formula; space group; system; theory; remark; result
clean RuAl(110); -; "surface Ru atom (bonded to 6 Al and 4 Ru, and to Al of the adsorbate; level with the adsorbate-free surface's top heavy atom) beside intact adsorbed AlHMe2, surface coverage 1.00 nm⁻²"; RPBE ΔSCF on r²SCAN+rVV10 geometries; "its lab check passed, but had no case like this; partly dissociated, with a bond stretched by over 18%; its calibration, in a metal, may not carry over; at best metastable, as a reacted form is lower"; Ru 3d5/2 BE (vs. EF, one-point calibration to experiment) 278.58 eV
an isolated pair of neutral Co and As atoms; -; lowest electronic state found, relative to the separate atoms; scalar-relativistic CCSD(T); not checked against measurements; "interaction energy ΔE_int at 0.25 Å 9249.7 eV; interaction energy ΔE_int at 0.8 Å 274.2 eV; interaction energy ΔE_int at 0.9 Å 165.2 eV; interaction energy ΔE_int at 1.1 Å 59.60 eV; interaction energy ΔE_int at 1.2 Å 36.12 eV; interaction energy ΔE_int at 1.3 Å 21.55 eV"
diamond (carbon); -; Cl_C defect, charge +2, spin 1/2, about C3v symmetry, nucleus: C with 4 C at 1.48 to 1.55 Å, 1.48 Å from the atom with the most spin, mean of 3 alike; r²SCAN on HSE06 geometries; -; net unpaired spin inside the atomic Voronoi polyhedron -0.008 electrons
dried non-crystalline SiO₂ with strained, surface-exposed Si and free OH at an areal density of 1.4 nm⁻²; -; "surface O atom (bonded to 2 Si, and to Al of the adsorbate; 0.6 Å below the adsorbate-free surface's top heavy atom) beside intact adsorbed AlMe2Cl, surface coverage 0.69 nm⁻²"; r²SCAN ΔSCF on r²SCAN+rVV10 geometries; "its lab check passed, but had no case like this; one small patch, and a learned potential made the glass; the surface is metastable, as it has a lower form; at best metastable, as a reacted form is lower"; "oxygen 1s ionisation energy referred to the adsorbate-free surface's vacuum level after calibration against a single measured line 537.89 eV; XPS chemical shift of O 1s from the substrate component -0.28 eV; O 1s core-level shift excluding final-state screening, relative to the same line of the substrate 0.18 eV; relaxation contribution to the O 1s chemical shift with respect to the substrate peak -0.46 eV"
the aqueous cleavage of the Si-O bond of Si(OH)3-OGe(OH)3 (a cluster model of SiGe's oxide) by water; -; 3 further explicit waters, in pure water, associative path; r²SCAN-D4/SMD//B3LYP-D4; "this method missed its lab check; in ωB97M-V/SMD it lies below a neighboring minimum, so is no barrier from that side"; "Gibbs free energy of the first transition state (Si-O bond formation) relative to the separated reactants at 25 °C 47.1 kJ/mol; free energy of the third activated complex (H transfer) relative to the sum of the individual reactant free energies at 25 °C 54.9 kJ/mol; ΔG(TS4) vs. separated reactants (Si–O cleavage, 25 °C) 56.4 kJ/mol"
β-Si3N4; P63/m; C on Si's site, in its lowest form at each charge; DD-r²SCAN; not checked against measurements; "charge-state transition level (0/-2) referenced to the VBM 4.88 eV; pressure coefficient of the energy separation from the VBM up to the (0/-2) level 29 meV/GPa; pressure dependence of the (0/-2) level depth below EC, d(EC − ET)/dP -15 meV/GPa"
non-crystalline In-Ga oxide of metal composition In:Ga = 3:1; -; "In atom (bonded to 5 O; 3.51 Å from the defect) at interstitial H (charge +1; as a hydroxyl; nearest metals In at 2.6 Å, In at 2.7 Å, In at 2.8 Å, Ga at 2.9 Å and In at 3.5 Å)"; DFT (r2SCAN); "not checked against measurements; a learned potential made the glass; without the cell's charged background, about 0.2 eV higher per unit of positive charge; with the core hole its sign may differ"; "initial-state In 1s core-level binding energy shift relative to the In average in the defect-free film -0.15 eV; initial-state indium 1s core-electron binding energy minus that of the same atom without the defect 0.07 eV"
Cl_O in amorphous In-Zn oxide (In:Zn = 2:1); -; O site originally coordinated by four In atoms at 2.10, 2.18, 2.26 and 2.26 Å; hybrid DFT (HSE06); "a learned potential made the glass; not checked against measurements; one site in one model"; "reaction energy Er for occupying the vacant O site from ½Cl₂ (charge state going from 0 to +1, electron chemical potential at the CBM, negative if downhill) -2.46 eV; reaction energy Er for occupying the vacant O site from ½Cl₂ (charge state going from +2 to +1, electron chemical potential at the CBM, negative if downhill) -1.69 eV"
dissociative attachment of an electron to an isolated Sc(SH) molecule yielding SH⁻ and atomic Sc; -; -; CCSD(T)//ωB97X-D3(BJ); "not checked against measurements; a ground state's spin is unsure"; minimum energy thermochemically required for the reaction at 0 K 0.93 eV
oxygen interstitial defect in amorphous In-Ga-Zn oxide of metal composition In:Ga:Zn = 5:1:3; -; at a site where it rests at charge 0 as a peroxide ion, with O bonded to In at 2.17 Å, In at 2.21 Å, and O bonded to Zn at 2.00 Å, Zn at 2.07 Å, Zn at 2.19 Å; DD-PBE0; "a learned potential made the glass; not checked against measurements, and a related check on crystals missed; one site in one model"; "charge-state transition level (0/-2) under the CBM 1.24 eV; charge-state transition level (0/-2) referenced to the VBM 1.60 eV"
gas-phase reaction ZnMe2(PH3) → ZnMe2 + PH3; -; -; ωB97M-V//PBE0-D3(BJ); "not checked against measurements; a ligand is only loosely held"; "reaction enthalpy for bond cleavage at 298 K 6.4 kJ/mol; ΔGr at 298 K and 1 bar -21 kJ/mol; ΔGr at 500 K and 1 bar -43 kJ/mol; ΔGr at 700 K and 1 bar -65 kJ/mol"
bare Ir(111); -; ordered monolayer of the carboxylic acid C19H38O2 (R-COOH → RCOO* + ½ H2, R = octadecyl), 3.93 molecules per nm², 1 per cell; r²SCAN+rVV10 on rev-vdW-DF2 geometries; "this kind of calculation missed its lab check; such changes were mostly too negative"; work function change upon coating -2.09 eV
Nb-N cleavage by aqueous OH⁻ etchant on surface-oxidized Nb nitride (surface cluster model NbO(OH)₂-NHNbO(OH)₂); -; 3 additional explicit water molecules, 1 M etchant, hydrolysis; LC-ωPBE-D3(BJ)/SMD//B3LYP-D4; "this method missed its lab check; the metal has fewer neighbors than in many solids, so may react far more easily than its film; the metal may hold too few waters; ωB97M-V's barriers on metals are below measured ones; forms with a further bridge, which can be much lower, were left out"; "Gibbs free energy barrier at 25 °C (largest rise from the reactants or any preceding minimum) 56.8 kJ/mol; log10(k_Eyring/s⁻¹) per bond at 25 °C with 1 mol/L etchant 2.8"
gas-phase reaction As(OH)2 → As(OH) + OH; -; -; ωB97M-V//PBE0-D3(BJ); not checked against measurements; "reaction enthalpy for bond cleavage at 298 K 346.4 kJ/mol; ΔGr at 298 K and 1 bar 308 kJ/mol; ΔGr at 500 K and 1 bar 281 kJ/mol; ΔGr at 700 K and 1 bar 255 kJ/mol"
amorphous HfO₂ surface at a coverage of 6.7 OH per nm²; -; Cl atom (bonded to Hf of the surface) of reacted HCl (split into Cl (on Hf) and H (on O)), surface coverage 0.84 nm⁻²; r²SCAN+rVV10; "one small patch, and a learned potential made the glass; other products may be lower"; "adsorbate–substrate bond distance d(Cl–Hf) 2.53 Å; height above the topmost non-hydrogen atom of the adsorbate-free surface 0.9 Å"
a-InGaZnO (In:Ga:Zn = 2:2:1) with one O atom replaced by N; -; on a threefold-coordinated O site with In neighbors at 2.04, 2.06 and 2.07 Å in the pristine host; hybrid DFT (HSE06); "a learned potential made the glass; not checked against measurements, and a related check on crystals missed; a single hole may be bound too weakly; one site in one model"; effective electron–electron correlation energy U -0.07 eV
gas-phase dissociative ionization e⁻ + HfF(NMe2)3 → HfF(NMe2)2⁺ + NMe2 + 2 e⁻; -; -; ωB97M-V//ωB97X-D3(BJ); not checked against measurements; minimum energy thermochemically required for the reaction at 0 K 10.08 eV
gas-phase dissociative ionization e⁻ + Hdmamp → dmamp + H⁺ + 2 e⁻; -; parent molecule: 1-dimethylamino-2-methyl-2-propanol, dmamp: 1-dimethylamino-2-methyl-2-propoxyl radical; B2GP-PLYP-D3(BJ)//ωB97X-D3(BJ); this method's mean absolute error is over its lab check's limit; minimum energy thermochemically required for the reaction at 0 K 18.05 eV
nitrogen dangling bond with two Ga and one Al back-bond neighbors near the interface between Al₂O₃ and Al₀.₂₅Ga₀.₇₅N(0001); -; 1.1 Å into the Al0.25Ga0.75N from interface 2, the N face, (000-1), of Al0.25Ga0.75N against Al2O3, total charge 0, reaction: N• + H2 → N-H + H; RPBE; "one path at one site in one model; the start was held apart, and is no minimum; not checked against measurements"; EIS − E(DB⁰) − E(H₂, gas) 1.27 eV
HfZrO4; Cmmm; interstitial F, in the growth that favours it most, with chemical potentials relative to the elements of -2.81 eV for F; r²SCAN with HSE06 band edges; "a lower state may be missing; the guest may have taken a host atom's site; the host itself is unstable; the chemical potentials are unsure; not checked against measurements"; formation energy E_f of the defect with charge +1 for a Fermi level at the top of the valence band 0.50 eV
gas-phase dissociative ionization e⁻ + Ru(CO)3(NCMe) → Ru(CO)2(NCMe)⁺ + CO + 2 e⁻; -; NCMe: acetonitrile; r²SCAN-D4//ωB97X-D3(BJ); not checked against measurements; minimum energy thermochemically required for the reaction at 0 K 8.41 eV
BN; F-43m; Si on N's site, charge +2, 3 unpaired electrons, no free-carrier scattering; r²SCAN + T-matrix and Boltzmann transport; "this method missed its lab check on dopants that give free carriers; the defect's scattering is probably a little low; leaves out scattering by the defect's spin or reorientation"; "defect concentration for a 10% reduction in lattice thermal conductivity at 300 K 5.1e+18 cm⁻³; defect concentration for a 50% reduction in lattice thermal conductivity at 300 K 9.8e+19 cm⁻³"
α-PbO₂-phase TiO₂ with 2 La on the Ti sublattice and 2 Cl on the O sublattice per 8-f.u. supercell; -; energetically preferred among sampled configurations, mechanically free, P21 structure; r²SCAN+rVV10; "not checked against measurements; the α-PbO2-type cell is partly reconstructed; the α-PbO2-type cell's phonons weren't tested"; "avg. bond distance for La 2.479 Å; CN_eff(La) 6.2; avg. bond distance for Ti 1.902 Å; CN_eff(Ti) 4.6"
H–O bond breaking in OH* to yield H* and O* on Si-terminated IrSi(011) (crystal axes b < a < c); -; -; harmonic transition-state theory on optB88-vdW//rev-vdW-DF2; the same calculation in rev-vdW-DF2 missed its lab check on barriers; "log10 k_fwd (s⁻¹) at 200 °C -1.4; log10 k_fwd (s⁻¹) at 300 °C 1.0; log10 k_fwd (s⁻¹) at 400 °C 2.7; lg(k_rev/s⁻¹) at 300 °C, site-normalised, unit coverages 10.1"